Simulation summary

When ScHg3Tl3O3 (space group #12) is calculated with r²SCAN+rVV10, the signed distance to the hull of all other phases (positive above) is 30 meV per atom.

When SnLiF3 (space group #186) is calculated with HSE06+D3, the signed distance to the hull of all other phases (positive above) is 35 meV per atom.

We ran DFT-r2SCAN on TiCuLa2O6 (space group #14) and found that its signed distance to the hull of all other phases (positive above) is 16 meV per atom.

We ran DFT-r2SCAN on InPd2 (space group #194) and found that its signed distance to the hull of all other phases (positive above) is 28 meV per atom and its DOS at the Fermi level is 0.31 per eV per atom.